HSE06 + SOC run on Ti2GeO6 (#72), conduction electrons finished: thermopower S with 1e+18 carriers/cm³ at 900 K = -809 μV K⁻¹, thermopower S with 1e+19 carriers/cm³ at 900 K = -611 μV K⁻¹, thermopower S with 1e+20 carriers/cm³ at 900 K = -414 μV K⁻¹, thermopower S with 1e+21 carriers/cm³ at 900 K = -225 μV K⁻¹
HSE06 + SOC run on AgPS (#62), hole transport finished: thermopower S with 1e+18 carriers/cm³ at 900 K = 332 μV K⁻¹, thermopower S with 1e+19 carriers/cm³ at 900 K = 378 μV K⁻¹, thermopower S with 1e+20 carriers/cm³ at 900 K = 197 μV K⁻¹, thermopower S with 1e+21 carriers/cm³ at 900 K = 74 μV K⁻¹
r²SCAN + SOC run on Ca3Si2P4 (#14), hole transport (remark: The undoped crystal's own electrons and holes change the coefficient by 10 μV/K or more up to 10¹⁸ per cm³ at 900 K, and the second set's often at heavier doping and lower temperature too. Those values hang on the gap, and on giving electrons and holes the same relaxation time. r2SCAN usually makes a gap too narrow. HSE06 gives these bands a gap of 1.52 eV) finished: thermopower S with 1e+18 carriers/cm³ at 900 K = 578 μV K⁻¹, thermopower S with 1e+19 carriers/cm³ at 900 K = 410 μV K⁻¹, thermopower S with 1e+20 carriers/cm³ at 900 K = 222 μV K⁻¹, thermopower S with 1e+21 carriers/cm³ at 900 K = 91 μV K⁻¹
r²SCAN + SOC run on YbMgGa4 (#187), conduction electrons (remark: The undoped crystal's own electrons and holes change the coefficient by 10 μV/K or more up to 10²¹ per cm³ at 300 K, up to 10²¹ at 600 K and up to 10²¹ at 900 K, and the second set's often at heavier doping and lower temperature too. Those values hang on the overlap, and on giving electrons and holes the same relaxation time. r2SCAN can close a real gap. HSE06 gives these bands no gap) finished: thermopower S with 1e+18 carriers/cm³ at 900 K = -64 μV K⁻¹, thermopower S with 1e+19 carriers/cm³ at 900 K = -63 μV K⁻¹, thermopower S with 1e+20 carriers/cm³ at 900 K = -63 μV K⁻¹, thermopower S with 1e+21 carriers/cm³ at 900 K = -57 μV K⁻¹
r²SCAN + SOC run on magnesium telluromolybdate (MgMoTeO6) (#18), hole transport finished: thermopower S with 1e+18 carriers/cm³ at 900 K = 849 μV K⁻¹, thermopower S with 1e+19 carriers/cm³ at 900 K = 651 μV K⁻¹, thermopower S with 1e+20 carriers/cm³ at 900 K = 452 μV K⁻¹, thermopower S with 1e+21 carriers/cm³ at 900 K = 251 μV K⁻¹
r²SCAN + SOC run on indium fluoride (InF3) (#167), hole transport (remark: The holes are so heavy that they may hop rather than move in bands, which the calculation assumes) finished: thermopower S with 1e+18 carriers/cm³ at 900 K = 947 μV K⁻¹, thermopower S with 1e+19 carriers/cm³ at 900 K = 749 μV K⁻¹, thermopower S with 1e+20 carriers/cm³ at 900 K = 550 μV K⁻¹, thermopower S with 1e+21 carriers/cm³ at 900 K = 353 μV K⁻¹
r²SCAN + SOC run on MgZn2WN4 (#121), conduction electrons finished: thermopower S with 1e+18 carriers/cm³ at 900 K = -630 μV K⁻¹, thermopower S with 1e+19 carriers/cm³ at 900 K = -433 μV K⁻¹, thermopower S with 1e+20 carriers/cm³ at 900 K = -246 μV K⁻¹, thermopower S with 1e+21 carriers/cm³ at 900 K = -116 μV K⁻¹
HSE06 + SOC run on Bi4Nb2O11 (P-1), holes (remark: The holes are so heavy that they may hop rather than move in bands, which the calculation assumes) finished: thermopower S with 1e+18 carriers/cm³ at 900 K = 782 μV K⁻¹, thermopower S with 1e+19 carriers/cm³ at 900 K = 583 μV K⁻¹, thermopower S with 1e+20 carriers/cm³ at 900 K = 385 μV K⁻¹, thermopower S with 1e+21 carriers/cm³ at 900 K = 184 μV K⁻¹
HSE06 + SOC run on LaIr4B4 (#86), conduction electrons finished: thermopower S with 1e+18 carriers/cm³ at 900 K = 13 μV K⁻¹, thermopower S with 1e+19 carriers/cm³ at 900 K = 13 μV K⁻¹, thermopower S with 1e+20 carriers/cm³ at 900 K = 13 μV K⁻¹, thermopower S with 1e+21 carriers/cm³ at 900 K = 14 μV K⁻¹
HSE06 + SOC run on Sr3GeN3 (R-3), electrons finished: thermopower S with 1e+18 carriers/cm³ at 900 K = -247 μV K⁻¹, thermopower S with 1e+19 carriers/cm³ at 900 K = -402 μV K⁻¹, thermopower S with 1e+20 carriers/cm³ at 900 K = -226 μV K⁻¹, thermopower S with 1e+21 carriers/cm³ at 900 K = -71 μV K⁻¹
r²SCAN + SOC run on Ca5Sb3F (#140), conduction electrons (remark: The undoped crystal's own electrons and holes change the coefficient by 10 μV/K or more up to 10¹⁸ per cm³ at 600 K and up to 10¹⁹ at 900 K, and the second set's often at heavier doping and lower temperature too. Those values hang on the gap, and on giving electrons and holes the same relaxation time. r2SCAN usually makes a gap too narrow. HSE06 gives these bands a gap of 0.81 eV) finished: thermopower S with 1e+18 carriers/cm³ at 900 K = -77 μV K⁻¹, thermopower S with 1e+19 carriers/cm³ at 900 K = -435 μV K⁻¹, thermopower S with 1e+20 carriers/cm³ at 900 K = -283 μV K⁻¹, thermopower S with 1e+21 carriers/cm³ at 900 K = -108 μV K⁻¹
r²SCAN + SOC run on zinkosite (zinc sulfate), hole transport finished: thermopower S with 1e+18 carriers/cm³ at 900 K = 807 μV K⁻¹, thermopower S with 1e+19 carriers/cm³ at 900 K = 608 μV K⁻¹, thermopower S with 1e+20 carriers/cm³ at 900 K = 410 μV K⁻¹, thermopower S with 1e+21 carriers/cm³ at 900 K = 212 μV K⁻¹
HSE06 + SOC run on BaSrTe2 (R-3m), electrons finished: thermopower S with 1e+18 carriers/cm³ at 900 K = -626 μV K⁻¹, thermopower S with 1e+19 carriers/cm³ at 900 K = -428 μV K⁻¹, thermopower S with 1e+20 carriers/cm³ at 900 K = -236 μV K⁻¹, thermopower S with 1e+21 carriers/cm³ at 900 K = -84 μV K⁻¹
r²SCAN + SOC run on Ba4Zr3S10 (#139), conduction electrons (remark: The undoped crystal's own electrons and holes change the coefficient by 10 μV/K or more up to 10¹⁸ per cm³ at 900 K, and the second set's often at heavier doping and lower temperature too. Those values hang on the gap, and on giving electrons and holes the same relaxation time. r2SCAN usually makes a gap too narrow. HSE06 gives these bands a gap of 1.18 eV) finished: thermopower S with 1e+18 carriers/cm³ at 900 K = -368 μV K⁻¹, thermopower S with 1e+19 carriers/cm³ at 900 K = -343 μV K⁻¹, thermopower S with 1e+20 carriers/cm³ at 900 K = -163 μV K⁻¹
HSE06 + SOC run on platinum(II) sulfate (PtSO4) (#84), hole transport finished: thermopower S with 1e+18 carriers/cm³ at 900 K = 837 μV K⁻¹, thermopower S with 1e+19 carriers/cm³ at 900 K = 638 μV K⁻¹, thermopower S with 1e+20 carriers/cm³ at 900 K = 440 μV K⁻¹, thermopower S with 1e+21 carriers/cm³ at 900 K = 243 μV K⁻¹
r²SCAN + SOC run on Mg6SiO8 (#225), hole transport finished: thermopower S with 1e+18 carriers/cm³ at 900 K = 891 μV K⁻¹, thermopower S with 1e+19 carriers/cm³ at 900 K = 692 μV K⁻¹, thermopower S with 1e+20 carriers/cm³ at 900 K = 494 μV K⁻¹, thermopower S with 1e+21 carriers/cm³ at 900 K = 295 μV K⁻¹
r²SCAN + SOC run on Sr5Te4S (I4/mmm), electrons finished: thermopower S with 1e+18 carriers/cm³ at 900 K = -625 μV K⁻¹, thermopower S with 1e+19 carriers/cm³ at 900 K = -427 μV K⁻¹, thermopower S with 1e+20 carriers/cm³ at 900 K = -236 μV K⁻¹, thermopower S with 1e+21 carriers/cm³ at 900 K = -80 μV K⁻¹
r²SCAN + SOC run on β-lithium stannate, hole transport finished: thermopower S with 1e+18 carriers/cm³ at 900 K = 904 μV K⁻¹, thermopower S with 1e+19 carriers/cm³ at 900 K = 706 μV K⁻¹, thermopower S with 1e+20 carriers/cm³ at 900 K = 507 μV K⁻¹, thermopower S with 1e+21 carriers/cm³ at 900 K = 310 μV K⁻¹
r²SCAN + SOC run on LaOSe (Cmce), holes (remark: The undoped crystal's own electrons and holes change the coefficient by 10 μV/K or more up to 10¹⁹ per cm³ at 900 K, and the second set's often at heavier doping and lower temperature too. Those values hang on the gap, and on giving electrons and holes the same relaxation time. r2SCAN usually makes a gap too narrow. HSE06 gives these bands a gap of 1.38 eV) finished: thermopower S with 1e+18 carriers/cm³ at 900 K = 115 μV K⁻¹, thermopower S with 1e+19 carriers/cm³ at 900 K = 398 μV K⁻¹, thermopower S with 1e+20 carriers/cm³ at 900 K = 224 μV K⁻¹, thermopower S with 1e+21 carriers/cm³ at 900 K = 50 μV K⁻¹
hybrid DFT (HSE06) run on holmium oxysulfate (Ho2O2(SO4)) (#15), hole transport finished: thermopower S with 1e+18 carriers/cm³ at 900 K = 847 μV K⁻¹, thermopower S with 1e+19 carriers/cm³ at 900 K = 649 μV K⁻¹, thermopower S with 1e+20 carriers/cm³ at 900 K = 450 μV K⁻¹, thermopower S with 1e+21 carriers/cm³ at 900 K = 250 μV K⁻¹
r²SCAN + SOC run on sodium thioantimonate (Na3SbS4) (#217), conduction electrons finished: thermopower S with 1e+18 carriers/cm³ at 900 K = -714 μV K⁻¹, thermopower S with 1e+19 carriers/cm³ at 900 K = -516 μV K⁻¹, thermopower S with 1e+20 carriers/cm³ at 900 K = -321 μV K⁻¹, thermopower S with 1e+21 carriers/cm³ at 900 K = -142 μV K⁻¹
HSE06 + SOC run on CuScZrSe4 (#74), conduction electrons finished: thermopower S with 1e+18 carriers/cm³ at 900 K = -48 μV K⁻¹, thermopower S with 1e+19 carriers/cm³ at 900 K = -194 μV K⁻¹, thermopower S with 1e+20 carriers/cm³ at 900 K = -153 μV K⁻¹
HSE06 + SOC run on CaB2S3O13 (#11), conduction electrons finished: thermopower S with 1e+18 carriers/cm³ at 900 K = -576 μV K⁻¹, thermopower S with 1e+19 carriers/cm³ at 900 K = -378 μV K⁻¹, thermopower S with 1e+20 carriers/cm³ at 900 K = -190 μV K⁻¹, thermopower S with 1e+21 carriers/cm³ at 900 K = -43 μV K⁻¹
r²SCAN + SOC run on La4Ga2O9 (#14), hole transport (remark: The holes are so heavy that they may hop rather than move in bands, which the calculation assumes) finished: thermopower S with 1e+18 carriers/cm³ at 900 K = 854 μV K⁻¹, thermopower S with 1e+19 carriers/cm³ at 900 K = 655 μV K⁻¹, thermopower S with 1e+20 carriers/cm³ at 900 K = 457 μV K⁻¹, thermopower S with 1e+21 carriers/cm³ at 900 K = 258 μV K⁻¹